HSE06 gives Cu<sub>2</sub>Co(110) surface (P2/m, no. 10) (8.5 Å thick) (remark: doubtful: the cells may be in different spin or electronic states, so their differences needn't come from the stated change) a near-Fermi-level density of states (DOS, window half-width ≈ 0.2 eV) of 0.267 states/eV per atom, a degree of spin polarisation around E<sub>F</sub> of -17.36 % and a max. atomic spin moment m<sub>s</sub> of 2.020 Bohr magnetons.
r2SCAN gives the (010) surface of YNb2O6 (C2/m) (3.8 Å film) a near-Fermi-level density of states (DOS, window half-width ≈ 0.2 eV) of 0.331 states/eV per atom.
HSE06 predicts that Ta<sub>3</sub>Hf<sub>2</sub> (C2/m, no. 12) has a near-Fermi-level density of states (DOS, window half-width ≈ 0.2 eV) of 0.888 states/eV per atom.
vdW-DF-cx gives CuNb<sub>2</sub>(001) surface (P4/nmm, no. 129) (9.0 Å thick) a near-Fermi-level density of states (DOS, window half-width ≈ 0.2 eV) of 1.095 states/eV per atom.
PBEsol predicts that CoTi (Cmcm, no. 63) has a near-Fermi-level density of states (DOS, window half-width ≈ 0.2 eV) of 0.562 states/eV per atom.
HSE12s predicts that BaCaNi4Ge2 (P-6m2) has a near-Fermi-level density of states (DOS, window half-width ≈ 0.2 eV) of 0.540 states/eV per atom.
r2SCAN+D4 predicts that GaCa<sub>5</sub> (P4/mmm, no. 123) has a near-Fermi-level density of states (DOS, window half-width ≈ 0.2 eV) of 0.854 states/eV per atom.
rVV10 gives a 2D form of VTi<sub>2</sub>Hf<sub>2</sub>Se<sub>10</sub> (C2/m, no. 12) (1L nanosheet) a near-Fermi-level density of states (DOS, window half-width ≈ 0.2 eV) of 0.368 states/eV per atom, a degree of spin polarisation around E<sub>F</sub> of 71.31 % and a max. atomic spin moment m<sub>s</sub> of 1.204 Bohr magnetons.
r2SCAN+SOC gives Hf<sub>4</sub>SiP(101) surface (P4/mcc, no. 124) (6.0 Å thick) a near-Fermi-level density of states (DOS, window half-width ≈ 0.2 eV) of 0.688 states/eV per atom.
r2SCAN predicts that GaSr<sub>2</sub>SbP(100) surface (P2<sub>1</sub>/m, no. 11) (13.9 Å thick) has a near-Fermi-level density of states (DOS, window half-width ≈ 0.2 eV) of 0.352 states/eV per atom.
r2SCAN gives AlCuPtZr (F-43m, no. 216) a near-Fermi-level density of states (DOS, window half-width ≈ 0.2 eV) of 0.335 states/eV per atom and a ⟨v<sub>F</sub>⟩ of 3.859 10⁵ m/s.
PBEsol gives Ca<sub>4</sub>Se<sub>3</sub>(10-11) surface (R-3m, no. 166) (3.5 Å thick) (remark: doubtful) a near-Fermi-level density of states (DOS, window half-width ≈ 0.2 eV) of 0.589 states/eV per atom.
HSE06 gives B2 TlLi(110) surface (16.9 Å thick) a near-Fermi-level density of states (DOS, window half-width ≈ 0.2 eV) of 0.302 states/eV per atom.
LDA predicts that W<sub>3</sub>Ti (Fm-3m, no. 225) has a near-Fermi-level density of states (DOS, window half-width ≈ 0.2 eV) of 0.791 states/eV per atom and a ⟨v<sub>F</sub>⟩ of 5.807 10⁵ m/s.
PBEsol gives Ga<sub>5</sub>Co<sub>2</sub>Ba(010) surface (Immm, no. 71) (6.9 Å thick) (remark: doubtful) a near-Fermi-level density of states (DOS, window half-width ≈ 0.2 eV) of 0.589 states/eV per atom.
optPBE-vdW gives the (100) surface of SrPdSi3 (I4mm) (8.5 Å film) (remark: doubtful) a near-Fermi-level density of states (DOS, window half-width ≈ 0.2 eV) of 0.372 states/eV per atom.
PBEsol gives a slab model of the (100) surface of In<sub>2</sub>Au<sub>3</sub>Pd<sub>2</sub> (~9 Å thick, indexed on the ordered crystal's axes, outermost Pd replaced by Cu) (remark: doubtful) a near-Fermi-level density of states (DOS, window half-width ≈ 0.2 eV) of 0.476 states/eV per atom.
r2SCAN gives Hf<sub>4</sub>CN(010) surface (Cmmm, no. 65) (7.5 Å thick) a near-Fermi-level density of states (DOS, window half-width ≈ 0.2 eV) of 0.720 states/eV per atom.
PBEsol predicts that NbZrN(101) surface (P4/nmm, no. 129) (9.1 Å thick) has a near-Fermi-level density of states (DOS, window half-width ≈ 0.2 eV) of 0.880 states/eV per atom.
HSE12s gives Cu<sub>2</sub>SrAs<sub>2</sub>(100) surface (P4/nmm, no. 129) (10.6 Å thick) a near-Fermi-level density of states (DOS, window half-width ≈ 0.2 eV) of 0.274 states/eV per atom.
r2SCAN predicts that In<sub>2</sub>Y<sub>6</sub>C (Fm-3m, no. 225) has a near-Fermi-level density of states (DOS, window half-width ≈ 0.2 eV) of 0.746 states/eV per atom.
BEEF-vdW predicts that a slab model of the (110) surface of CuAu<sub>3</sub>Hf<sub>2</sub> (around 7 Å in thickness) has a near-Fermi-level density of states (DOS, window half-width ≈ 0.2 eV) of 0.544 states/eV per atom.
PBEsol+SOC gives MnRbSe<sub>2</sub>(100) surface (I-4m2, no. 119) (5.9 Å thick) (remark: doubtful) a near-Fermi-level density of states (DOS, window half-width ≈ 0.2 eV) of 0.441 states/eV per atom.
r2SCAN+rVV10 gives SnNi<sub>8</sub>As<sub>2</sub>(100) surface (P-1, no. 2) (8.2 Å thick) a near-Fermi-level density of states (DOS, window half-width ≈ 0.2 eV) of 0.784 states/eV per atom.
TM gives IrCr(11-20) surface (P-6m2, no. 187) (6.6 Å thick) a near-Fermi-level density of states (DOS, window half-width ≈ 0.2 eV) of 1.090 states/eV per atom.
r2SCAN gives Al<sub>2</sub>Mn<sub>3</sub>B<sub>2</sub>(100) surface (Cmmm, no. 65) (4.3 Å thick) a near-Fermi-level density of states (DOS, window half-width ≈ 0.2 eV) of 0.451 states/eV per atom, a degree of spin polarisation around E<sub>F</sub> of 5.35 % and a max. atomic spin moment m<sub>s</sub> of 4.119 Bohr magnetons.
r2SCAN predicts that AuVNb<sub>2</sub>(110) surface (P4/mmm, no. 123) (11.4 Å thick) (remark: doubtful) has a near-Fermi-level density of states (DOS, window half-width ≈ 0.2 eV) of 0.845 states/eV per atom.
PBEsol gives the (101) surface of CaFe2Si2 (I4/mmm) (3.6 Å film) a near-Fermi-level density of states (DOS, window half-width ≈ 0.2 eV) of 0.961 states/eV per atom and a max. atomic spin moment m<sub>s</sub> of 1.777 Bohr magnetons.
SG4 gives Ti6GeSi2 (P-62m) a near-Fermi-level density of states (DOS, window half-width ≈ 0.2 eV) of 0.623 states/eV per atom.
PBEsol predicts that WTa<sub>2</sub>TiN<sub>4</sub> (P3m1, no. 156) has a near-Fermi-level density of states (DOS, window half-width ≈ 0.2 eV) of 0.263 states/eV per atom.
r2SCAN+D3(BJ) gives the (100) surface of La4In2O (I4/mmm) (9.8 Å film) a near-Fermi-level density of states (DOS, window half-width ≈ 0.2 eV) of 0.801 states/eV per atom.
PBEsol predicts that In<sub>4</sub>La<sub>3</sub>Mg<sub>2</sub>(001) surface (C2/m, no. 12) (17.2 Å thick) has a near-Fermi-level density of states (DOS, window half-width ≈ 0.2 eV) of 0.720 states/eV per atom.